Calculated properties

* single W adatom on the Cu(100) surface whose outermost layer is one-quarter Co: transition-state theory on PBEsol (remark: not checked against measurements; a lower route may have been missed; a lower site may have been missed; the adatom is metastable, as it's lower once it enters or rearranges the surface; probably depends on the cell's size; functionals disagree on its spin; the added element's arrangement is assumed; the prefactor is assumed, and may be tenfold off) atomic exchange rate per path, adatom with surface atom, at 25 °C 17000 s⁻¹, atomic exchange rate per path, adatom with surface atom, at 100 °C 1.1e+06 s⁻¹, atomic exchange rate per path, adatom with surface atom, at 250 °C 1.5e+08 s⁻¹, atomic exchange rate per path, adatom with surface atom, at 400 °C 2.3e+09 s⁻¹